| compound | symmetry | functional | change of the mean refractive index with pressure [10⁻³ per GPa] | largest stress-optic coefficient [per TPa] | largest acousto-optic figure of merit for longitudinal sound [10⁻¹⁵ s³/kg] | largest Brillouin figure n⁷p²/ρv [10⁻⁹ m² s/kg] |
|---|---|---|---|---|---|---|
| tetragonal BCl4Cu | P-42c | r2SCAN+rVV10 | 27.26 | 28.29 | 18.65 | 382 |